Simulation summary

unsupported (111) nanosheet comprising 5 cationic layers of orthorhombic Pca21-ZrO2, polar axis along c, under -3% biaxial strain, 1 OH⁻ adsorbed on the positive surface and 1 H⁺ on the negative surface per 43 Å² cell by r²SCAN+rVV10 (remark: not checked against measurements) => cation-plane spacing d(1–2), numbered inwards from the face at the positive end of the polarisation 3.044 Å, cation-plane spacing d(2–3), numbered inwards from the face at the positive end of the polarisation 3.031 Å, cation-plane spacing d(3–4), numbered inwards from the face at the positive end of the polarisation 3.049 Å, cation-plane spacing d(4–5), numbered inwards from the face at the positive end of the polarisation 3.040 Å
freestanding (110)-oriented tetragonal Hf0.5Zr0.5O2 (P42/nmc) thin film with a thickness of 6 cation layers, (hkl) in the 3.6 × 3.6 × 5.2 Å cell setting, Hf/Zr ordered in alternate planes, in-plane εxx = εyy = -3%, no adsorbates by r²SCAN+rVV10 (remark: not checked against measurements; it may have no barrier to the lower form; only metastable) => d_1,2 (cation layers numbered from the surface, mean of both surfaces) 2.643 Å, d_2,3 (cation layers numbered from the surface, mean of both surfaces) 2.590 Å, d_3,4 (cation layers numbered from the surface, mean of both surfaces) 2.576 Å
a free-standing (011) film of 8 cation layers cut from monoclinic (P21/c) HfO2, with 1 NH3 taken up on each face per 37 Å² cell by r²SCAN+rVV10 (remark: not checked against measurements) => d_1,2 (cation layers numbered from the surface, mean of both surfaces) 1.397 Å, d_2,3 (cation layers numbered from the surface, mean of both surfaces) 2.200 Å, d_3,4 (cation layers numbered from the surface, mean of both surfaces) 1.503 Å, d_4,5 (cation layers numbered from the surface, mean of both surfaces) 2.159 Å
a free-standing (001) film of 6 cation layers cut from brookite (Pbca) TiO2, indexed on a 9.2 × 5.4 × 5.1 Å cell, with 2 NH3 taken up on each face per 50 Å² cell by r²SCAN+rVV10 (remark: not checked against measurements) => d_1,2 (cation layers numbered from the surface, mean of both surfaces) 2.551 Å, d_2,3 (cation layers numbered from the surface, mean of both surfaces) 2.570 Å, d_3,4 (cation layers numbered from the surface, mean of both surfaces) 2.545 Å
a free-standing (100) film of 6 cation layers cut from rutile (P42/mnm) SnO2, 2×1 cell, with 2 HF taken up on each face per 30 Å² cell by r²SCAN+rVV10 (remark: not checked against measurements) => d_1,2 (cation layers numbered from the surface, mean of both surfaces) 2.364 Å, d_2,3 (cation layers numbered from the surface, mean of both surfaces) 2.370 Å, d_3,4 (cation layers numbered from the surface, mean of both surfaces) 2.371 Å
free-standing (10-11) film of 4 cation layers cut from hexagonal (P-3m1) La2O3, indices defined for lattice constants 3.9, 3.9, 6.1 Å, nothing adsorbed by r²SCAN+rVV10 (remark: not checked against measurements) => d_1,2 (cation layers numbered from the surface, mean of both surfaces) 2.987 Å, d_2,3 (cation layers numbered from the surface, mean of both surfaces) 2.904 Å
free-standing wz-ZnO(11-20) (bulk space group P6_3mc, thickness of 10 cation layers), HCl adsorbed on both faces, 1 per 29 Å² on each by r²SCAN+rVV10 (remark: not checked against measurements) => d_1,2 (cation layers numbered from the surface, mean of both surfaces) 1.581 Å, d_2,3 (cation layers numbered from the surface, mean of both surfaces) 1.616 Å, d_3,4 (cation layers numbered from the surface, mean of both surfaces) 1.617 Å, d_4,5 (cation layers numbered from the surface, mean of both surfaces) 1.613 Å, d_5,6 (cation layers numbered from the surface, mean of both surfaces) 1.618 Å
free-standing (010) nanosheet of β-Ga2O3 (C2/m) containing 10 layers of cations, (a, b, c) = (12.2, 3.0, 5.8) Å for indexing, 2:1 F-for-O exchange on both faces, 2 O replaced per face per 69 Å² cell by r²SCAN+rVV10 (remark: not checked against measurements) => distance between cation planes 1 and 2, counting from the side with the higher vacuum potential 1.376 Å, distance between cation planes 2 and 3, counting from the side with the higher vacuum potential 1.590 Å, distance between cation planes 3 and 4, counting from the side with the higher vacuum potential 1.498 Å, distance between cation planes 4 and 5, counting from the side with the higher vacuum potential 1.538 Å, distance between cation planes 5 and 6, counting from the side with the higher vacuum potential 1.507 Å, distance between cation planes 6 and 7, counting from the side with the higher vacuum potential 1.536 Å
free-standing wz-AlN(0001) (bulk space group P6_3mc, thickness of 6 cation layers), 2×2 cell (33 Å²), adsorbed ion pairs at 4 per cell, Cl⁻ on the positive face, H⁺ on the negative face by r²SCAN+rVV10 (remark: not checked against measurements) => cation-plane spacing d(1–2), numbered inwards from the face at the positive end of the polarisation 2.576 Å, cation-plane spacing d(2–3), numbered inwards from the face at the positive end of the polarisation 2.519 Å, cation-plane spacing d(3–4), numbered inwards from the face at the positive end of the polarisation 2.520 Å, cation-plane spacing d(4–5), numbered inwards from the face at the positive end of the polarisation 2.520 Å, cation-plane spacing d(5–6), numbered inwards from the face at the positive end of the polarisation 2.528 Å
unsupported ultrathin film of alpha-phase Al2O3 (corundum, R-3c) consisting of 8 cation layers parallel to (01-12), reference cell for hkl: 4.8 × 4.8 × 13.0 Å, O → NH substitutions per face: 1 per 24 Å² by r²SCAN+rVV10 (remark: not checked against measurements) => d_1,2 (cation layers numbered from the surface, mean of both surfaces) 1.286 Å, d_2,3 (cation layers numbered from the surface, mean of both surfaces) 2.109 Å, d_3,4 (cation layers numbered from the surface, mean of both surfaces) 1.402 Å, d_4,5 (cation layers numbered from the surface, mean of both surfaces) 2.060 Å